Calculated properties

| crystal | space group | system | functional | remark | result |
|---|---|---|---|---|---|
| double perovskite NaLa2RuO6 | - | - | r²SCAN | - | net magnetic moment 0.00 μB per atom |
| Ga3SbTe3 | No. 8 | (110) facet | r2SCAN+rVV10 | may be polar | surface energy 0.56 J/m² |